Simulation summary

## CoSi (space group P213), free-standing 0.44 nm thick (100) film, 8 atomic layers, both faces Co/Si-terminated and cut 1.32 Å above the next Co/Si layer
r2SCAN results
remark: magnetic here, unlike the bulk, perhaps spuriously
relaxed interlayer spacing d_1,2 (layers numbered from the top): 0.154 angstrom
relaxed interlayer spacing d_2,3 (layers numbered from the top): 1.036 angstrom
relaxed d_3,4 (top layer = 1, negative for inverted layer order): -0.040 angstrom

## wurtzite GaN containing 16.7 at.% yttrium relative to total cations, stress-free, one quasi-random Ga40Y8N48 cell, uniform polarization reversal through the layered hexagonal structure
HSE06 on r2SCAN+rVV10 geometries results
remark: not checked against measurements
polarization reversal barrier: 360.6 meV per formula unit

## dissociation of an isolated PH(SiH3) molecule into P(SiH3) and H⁻ upon capture of a free electron
B2GP-PLYP-D3(BJ)//ωB97X-D3(BJ) results
remark: not checked against measurements
thermodynamic energy threshold E_thr at 0 K: 2.66 eV

## gas-phase reaction Hf(MeCp)(NEtMe)3 → Hf(MeCp)(NEtMe)2 + NEtMe
ωB97M(2)//PBE0-D3(BJ) results
remark: not checked against measurements
reaction enthalpy for bond cleavage at 298 K: 383.9 kJ/mol

## non-crystalline In–Ga–Zn oxide with [In]:[Ga]:[Zn] = 1:3:6, H atom (neighbours Zn at 1.65 Å (which has 3 O), In at 1.92 Å (5 O); nearest O at 2.50 and 2.55 Å) at an O vacancy holding one H (charge -1; as H on metal; the missing O was bonded to 1 In, 2 Ga and 1 Zn; nearest metals Ga at 1.7 Å, Ga at 1.7 Å, Zn at 1.9 Å, In at 2.6 Å and Ga at 3.2 Å)
HSE06 on r2SCAN geometries results
remark: such values missed their lab check, which had only other elements; a learned potential made the glass; metals trap two of the electrons, and in HSE06 such forms are almost never as stable as charge +1
C_Q(²H): 0.080 MHz
electric field gradient asymmetry parameter: 0.08

## HCOOH on Si(100)(2×1) with a single OH and a single H on each dimer, the OH groups aligned on one side of the row, coverage 0.85 per nm², intact
HSE06-D3//r2SCAN+rVV10 results
remark: not checked against measurements; at best metastable, as a reacted form is lower in r2SCAN+rVV10
E_slab+ads − E_slab − E_ads,free: -0.71 eV

## a-SiBCN containing 8 at.% H (Si28B24N54C8H10 cell), reaction Si-N + H2O → Si-OH + H-N of one molecule with one Si-N bond, at one 1.74 Å bond picked as typical, with the attacked Si bonded to 4 N, and the leaving N to 1 B and 2 Si at angles of 116° and 121° to the bond
transition-state theory on r2SCAN+rVV10 results
remark: not checked against measurements; the glass is a bond-switching model; other bonds change too; this glass's gap and easiest reactions may be those of defects; the attacked bond doesn't fully break; no tunnelling or back reaction
intrinsic rate constant at 400 °C with the molecule in place at the bond (log10 of the value in s⁻¹): 5.2
reaction rate per bond at 400 °C in equilibrium with a gas reservoir at 1 bar (log10 of the value in s⁻¹): -4.6
intrinsic rate constant at 900 °C with the molecule in place at the bond (log10 of the value in s⁻¹): 8.6
reaction rate per bond at 900 °C in equilibrium with a gas reservoir at 1 bar (log10 of the value in s⁻¹): -0.5

## aqueous cleavage of the Si-N bond of Si(NH2)2(OH)-NHSiH3 (a cluster model of silicon nitride) by H2O2 (keeping its O-O bond), 3 further explicit waters, etchant at 1 mol/L, associative path
LC-ωPBE-D3(BJ)/SMD//B3LYP-D4 results
remark: this method missed its lab check; the change with temperature is unreliable; ωB97M-V's Si-N barriers are far below those from measured etch rates
log10 of the pseudo-first-order Eyring rate constant per bond in s⁻¹ at 80 °C and 1 mol/L etchant: 2.0

## cubic Sc2O3 (space group Ia-3), Cu on the Sc site, on the 8a site with 6 O neighbours at a mean 2.12 Å
G₀W₀@r2SCAN + r2SCAN relaxation energies results
remark: less sure for a partly filled d or f shell; the carriers may be the host's own; a charge may not be stable; the host's gap may be too narrow; a doubtful quasiparticle; not converged with the cell's size; not checked against measurements
(2+/+) double donor level above the valence band: 0.55 eV

## α-Al2O3 (space group R-3c), P on O's site, charge +5, P relaxed off the site, like an interstitial beside a vacancy, no free-carrier scattering, 1e20 defects/cm³, averaged over directions
r2SCAN + T-matrix and Boltzmann transport results
remark: this method missed its lab check on dopants that give free carriers; the defect's scattering is probably a little low
thermal conductivity (lattice part, 200 K): 36.7 W m-1 K-1
thermal conductivity (lattice part, 400 K): 18.5 W m-1 K-1
thermal conductivity (lattice part, 600 K): 13.3 W m-1 K-1

## clean surface of InGaZnO4 in the amorphous phase, C atom (in C2H5; bonded to 2 H and C, and to In of the surface) of reacted ZnEt2 (split into C2H5Zn (on O) and C2H5 (on In)), coverage 0.86 per nm²
r2SCAN ΔSCF on r2SCAN+rVV10 geometries results
remark: not checked against measurements; one small patch, and a learned potential made the glass; other products may be lower
core-level C 1s binding-energy shift (relative to C bonded to 2 H, C and Zn in gaseous ZnEt2): 0.36 eV
initial-state part of the C 1s shift (relative to C bonded to 2 H, C and Zn in gaseous ZnEt2): 1.72 eV
final-state (screening) part of the C 1s shift (relative to C bonded to 2 H, C and Zn in gaseous ZnEt2): -1.36 eV

## bond scission in C2H5* to give CH3* and CH2* on the N-terminated ε-TaN(10-11) slab
optB88-vdW//rev-vdW-DF2 results
remark: the same calculation in rev-vdW-DF2 missed its lab check
E_TS − E_IS, with the adsorbed reactant as initial state: 1.23 eV

## corundum-type Ga2O3, C at an interstitial site
r2SCAN with HSE06 band edges results
remark: a lower state may be missing; such peaks were too low in GaN
emission maximum assuming radiative hole capture by a center of charge -1: 2.65 eV

## o-HfO2 (space group Pca21), O vacancy paired with H at an interstitial site, charge +1, at a 3-fold site of O, C1 symmetry, atom: the defect's H, with 3 Hf and 2 O as neighbours
r2SCAN results
remark: the H fills the vacancy
Einstein frequency along the stiffest axis (all other atoms fixed): 1298 cm⁻¹
ν̃_E (intermediate-stiffness axis, all other atoms fixed): 959 cm⁻¹
Einstein wavenumber along the softest principal axis (all other atoms fixed): 794 cm⁻¹

## monoclinic ZrO2, native Zr interstitial, charge -1, spin 1/2, about C1 symmetry, nucleus: Zr with 6 O at 2.13 to 2.48 Å and 2 Zr at 2.63 to 2.67 Å, part of the defect, 2.67 Å from the atom with the most spin
HSE06 results
remark: hardly checked against measurements for such a metal; much of the isotropic part may be the PAW potential's error; the isotropic part is numerically unsure by about 3 MHz; the orbital term is left out, and may be large; the isotropic part lacks core polarization
⁹¹Zr principal hyperfine coupling constant of smallest magnitude: -47.4 MHz
intermediate-magnitude principal value of the ⁹¹Zr hyperfine tensor: -56.5 MHz
zirconium-91 principal hyperfine coupling (largest in magnitude): -135 MHz

## wurtzite-type Al0.67Sc0.33N with magnesium substituted on 4.17% and titanium on 4.17% of the cation sites, stress-free, one quasi-random Al28Sc16Ti2Mg2N48 cell
PBEsol results
remark: not checked against measurements
lattice parameter a: 3.294 angstrom
c-axis length: 4.953 angstrom